Q: What does N12 give for CsK2Cl3 (P-3m1)?
A: The lowest Γ-point phonon frequency excluding acoustic modes (imaginary reported as negative) is 50.44 cm⁻¹.

Q: What does HSE06 give for Ca2MgN2 (C2/m) (+1% (001) biaxial strain)?
A: The lowest Γ-point phonon frequency excluding acoustic modes (imaginary reported as negative) is 137.6 cm⁻¹.